Computed values

Q: What does DFT (r2SCAN) give for Co3MnNb2 (R-3m, No. 166)?
A: The NN Mn–Co separation is 2.39 Å and the NN Nb–Co separation is 2.79 Å.

Task: estimate the DFT (r2SCAN) result for Y5SrS6 (C2/m, No. 12).
Answer: real permittivity ε′ at 633 nm -5.4 and imaginary part of the dielectric function at 633 nm 1.4